First-principles data

Calculations on Si–O bond scission in Si(OH)F2-OSiH3, a molecular model of SiO2, via acidic hydrolysis with H3O⁺ in water (4 extra explicit H2O, [etchant] = 1 M, associative pathway) with ωB97M-V/SMD//B3LYP-D4 (remark: this method missed its lab check; probably too high, as the hydronium must stay beside the bond) yield a relative free energy of the product complex (PC) at 25 °C, with the sum of the isolated reactants set to zero of 41.2 kJ/mol.
Calculations on the aqueous oxidation of the Si-Ge bond of SiF3-Ge(GeH3)3 (a cluster model of SiGe) by peracetic acid (3 further explicit waters, etchant at 1 mol/L, multistep oxidation) with LC-ωPBE-D3(BJ)/SMD//B3LYP-D4 (remark: this method missed its lab check) yield a relative free energy of the product complex (PC) at 25 °C, with the sum of the isolated reactants set to zero of -440.5 kJ/mol.